Calculated properties

Formula; Symmetry; Theory; Result
BaPdThTe3; Cmcm; r2SCAN+rVV10; "per-atom electron population of the occupied Ba(5p) states 6.0; DOS-weighted average of E − E_VBM over occupied Ba 5p states -13.92 eV; per-atom electron population of the occupied Pd(4d) states 9.5; DOS-weighted average of E − E_VBM over occupied Pd 4d states -2.29 eV; per-atom electron population of the occupied Th(6d) states 2.6; per-atom electron population of the occupied Th(5f) states 0.6"
Mg₆Co₁₆Si₇; Fm3̄m, No. 225; DFT-r2SCAN; "per-atom electron population of the occupied Co(3d) states 8.0; barycentre of the filled part of the Co 3d band referenced to the Fermi energy -1.93 eV; per-atom electron population of the occupied Si(3p) states 3.4; barycentre of the filled part of the Si 3p band referenced to the Fermi energy -4.30 eV"
KNi₃AlSi₃O₁₀(OH)₂; P1, No. 1; r2SCAN+U; "per-atom electron population of the occupied H(1s) states 0.3; DOS-weighted average of E − E_VBM over occupied H 1s states -6.88 eV; per-atom electron population of the occupied Si(3p) states 0.9; DOS-weighted average of E − E_VBM over occupied Si 3p states -6.03 eV; per-atom electron population of the occupied O(2p) states 5.2; DOS-weighted average of E − E_VBM over occupied O 2p states -4.05 eV"
CaAu7; Fm-3m; DFT-r2SCAN; "per-atom electron population of the occupied Au(5d) states 9.8; barycentre of the filled part of the Au 5d band referenced to the Fermi energy -4.43 eV"
Co4MnSe8; F-43m; DFT-r2SCAN; "per-atom electron population of the occupied Co(3d) states 7.7; barycentre of the filled part of the Co 3d band referenced to the Fermi energy -1.61 eV; per-atom electron population of the occupied Mn(3d) states 5.4; barycentre of the filled part of the Mn 3d band referenced to the Fermi energy -3.09 eV; per-atom electron population of the occupied Se(4p) states 4.4; barycentre of the filled part of the Se 4p band referenced to the Fermi energy -3.43 eV"
C₁₃H₁₁CuN₃O₆; P1̄, No. 2; r2SCAN+rVV10; "per-atom electron population of the occupied N(2p) states 3.4; DOS-weighted average of E − E_VBM over occupied N 2p states -4.93 eV; per-atom electron population of the occupied H(1s) states 0.6; DOS-weighted average of E − E_VBM over occupied H 1s states -6.39 eV"
TiTaMn4; F-43m; DFT-r2SCAN; "per-atom electron population of the occupied Ti(3d) states 2.9; barycentre of the filled part of the Ti 3d band referenced to the Fermi energy -1.82 eV; per-atom electron population of the occupied Ta(5d) states 4.1; barycentre of the filled part of the Ta 5d band referenced to the Fermi energy -2.23 eV; per-atom electron population of the occupied Mn(3d) states 5.8; barycentre of the filled part of the Mn 3d band referenced to the Fermi energy -2.31 eV"
Ba₂YCoO₅; P2₁, No. 4; r2SCAN+U; "per-atom electron population of the occupied Ba(5p) states 5.9; DOS-weighted average of E − E_VBM over occupied Ba 5p states -10.56 eV; per-atom electron population of the occupied Y(4d) states 1.3; DOS-weighted average of E − E_VBM over occupied Y 4d states -1.79 eV; per-atom electron population of the occupied Co(3d) states 6.9; DOS-weighted average of E − E_VBM over occupied Co 3d states -4.17 eV"
BaPd₃Sn; Imma, No. 74; DFT-r2SCAN; "per-atom electron population of the occupied Sn(5p) states 2.9; barycentre of the filled part of the Sn 5p band referenced to the Fermi energy -2.88 eV"
C₁₁H₁₉N₄O₄P; P1̄, No. 2; r2SCAN+rVV10; "per-atom electron population of the occupied O(2p) states 5.0; DOS-weighted average of E − E_VBM over occupied O 2p states -3.34 eV; per-atom electron population of the occupied N(2p) states 3.3; DOS-weighted average of E − E_VBM over occupied N 2p states -5.35 eV"
LuOBr; P4/nmm, No. 129; r2SCAN+rVV10; "per-atom electron population of the occupied Lu(5d) states 1.3; DOS-weighted average of E − E_VBM over occupied Lu 5d states -2.67 eV; per-atom electron population of the occupied Lu(4f) states 14; DOS-weighted average of E − E_VBM over occupied Lu 4f states -2.30 eV; per-atom electron population of the occupied O(2p) states 4.9; DOS-weighted average of E − E_VBM over occupied O 2p states -2.33 eV"
Ba₄Hg₃In; I4/mmm, No. 139; DFT-r2SCAN; "per-atom electron population of the occupied Ba(5p) states 6.0; barycentre of the filled part of the Ba 5p band referenced to the Fermi energy -14.25 eV; per-atom electron population of the occupied Hg(5d) states 10; barycentre of the filled part of the Hg 5d band referenced to the Fermi energy -7.48 eV; per-atom electron population of the occupied In(5s) states 1.7; barycentre of the filled part of the In 5s band referenced to the Fermi energy -4.92 eV"
AcMg₂H₇; P4₁2₁2, No. 92; DFT-r2SCAN; "per-atom electron population of the occupied Ac(6d) states 2.1; DOS-weighted average of E − E_VBM over occupied Ac 6d states -2.58 eV; per-atom electron population of the occupied Ac(5f) states 0.6; DOS-weighted average of E − E_VBM over occupied Ac 5f states -1.65 eV; per-atom electron population of the occupied H(1s) states 1.4; DOS-weighted average of E − E_VBM over occupied H 1s states -2.37 eV"
C₁₂H₁₈; R3̄, No. 148; r2SCAN+rVV10; "per-atom electron population of the occupied C(2p) states 3.2; DOS-weighted average of E − E_VBM over occupied C 2p states -5.11 eV; per-atom electron population of the occupied H(1s) states 0.7; DOS-weighted average of E − E_VBM over occupied H 1s states -5.12 eV"
CaPd4ZnGa2; R-3m; DFT-r2SCAN; "per-atom electron population of the occupied Pd(4d) states 9.4; barycentre of the filled part of the Pd 4d band referenced to the Fermi energy -3.32 eV; per-atom electron population of the occupied Zn(3d) states 10; barycentre of the filled part of the Zn 3d band referenced to the Fermi energy -7.55 eV; per-atom electron population of the occupied Ga(4s) states 1.3; barycentre of the filled part of the Ga 4s band referenced to the Fermi energy -6.86 eV"
Ti3Mo2Ir; Cmmm; DFT-r2SCAN; "per-atom electron population of the occupied Ti(3d) states 2.8; barycentre of the filled part of the Ti 3d band referenced to the Fermi energy -1.76 eV; per-atom electron population of the occupied Mo(4d) states 5.5; barycentre of the filled part of the Mo 4d band referenced to the Fermi energy -1.73 eV; per-atom electron population of the occupied Ir(5d) states 7.9; barycentre of the filled part of the Ir 5d band referenced to the Fermi energy -3.37 eV"
Sc2Mo; P4/nmm; DFT-r2SCAN; "per-atom electron population of the occupied Sc(3d) states 1.8; barycentre of the filled part of the Sc 3d band referenced to the Fermi energy -1.09 eV; per-atom electron population of the occupied Mo(4d) states 5.4; barycentre of the filled part of the Mo 4d band referenced to the Fermi energy -2.06 eV"
PaP₂S₆; P4₂/m, No. 84; r2SCAN+rVV10; "per-atom electron population of the occupied Pa(6d) states 2.3; per-atom electron population of the occupied Pa(5f) states 1.8; DOS-weighted average of E − E_VBM over occupied Pa 5f states -1.28 eV; per-atom electron population of the occupied P(3p) states 2.9; per-atom electron population of the occupied S(3p) states 4.4; DOS-weighted average of E − E_VBM over occupied S 3p states -3.76 eV"
LaCuIn₅; P4/mmm, No. 123; DFT-r2SCAN; "per-atom electron population of the occupied In(5s) states 1.2; barycentre of the filled part of the In 5s band referenced to the Fermi energy -5.43 eV; per-atom electron population of the occupied In(5p) states 1.9; barycentre of the filled part of the In 5p band referenced to the Fermi energy -3.03 eV"
Y₄Ni₃Sn; Pmm2, No. 25; DFT-r2SCAN; "per-atom electron population of the occupied Y(4d) states 2.1; barycentre of the filled part of the Y 4d band referenced to the Fermi energy -1.89 eV; per-atom electron population of the occupied Ni(3d) states 8.9; barycentre of the filled part of the Ni 3d band referenced to the Fermi energy -1.80 eV; per-atom electron population of the occupied Sn(5s) states 1.3; barycentre of the filled part of the Sn 5s band referenced to the Fermi energy -7.82 eV"
Na₄P₂S₆; C2/m, No. 12; DFT-r2SCAN; "per-atom electron population of the occupied P(3p) states 2.9; per-atom electron population of the occupied S(3p) states 4.8; DOS-weighted average of E − E_VBM over occupied S 3p states -1.94 eV"
CaMnZnH₆; P6₃/mmc, No. 194; DFT-r2SCAN; "per-atom electron population of the occupied Mn(3d) states 6.2; DOS-weighted average of E − E_VBM over occupied Mn 3d states -2.13 eV; per-atom electron population of the occupied Zn(3d) states 10; DOS-weighted average of E − E_VBM over occupied Zn 3d states -8.00 eV; per-atom electron population of the occupied H(1s) states 1.4; DOS-weighted average of E − E_VBM over occupied H 1s states -5.71 eV"
Mo2RuPd; I4/mmm; DFT-r2SCAN; "per-atom electron population of the occupied Mo(4d) states 5.2; barycentre of the filled part of the Mo 4d band referenced to the Fermi energy -2.79 eV; per-atom electron population of the occupied Ru(4d) states 7.2; barycentre of the filled part of the Ru 4d band referenced to the Fermi energy -2.82 eV; per-atom electron population of the occupied Pd(4d) states 9.0; barycentre of the filled part of the Pd 4d band referenced to the Fermi energy -4.21 eV"
LaCu₂Al₄Si; P4/nmm, No. 129; DFT-r2SCAN; "per-atom electron population of the occupied La(5d) states 2.4; barycentre of the filled part of the La 5d band referenced to the Fermi energy -2.80 eV; per-atom electron population of the occupied La(4f) states 0.2; barycentre of the filled part of the La 4f band referenced to the Fermi energy -1.92 eV; per-atom electron population of the occupied Cu(3d) states 9.7; barycentre of the filled part of the Cu 3d band referenced to the Fermi energy -4.24 eV"